Calculations on B4NdRh2Ru2 (P-4) with r²SCAN+rVV10 yield a largest principal value of ωp of 3.62 eV and a plasma frequency anisotropy ωp,max/ωp,mid of 2.8. With r²SCAN+rVV10, we obtain for CaPdSb (Pnma) a largest principal value of ωp of 4.68 eV and a plasma frequency anisotropy ωp,max/ωp,mid of 1.3.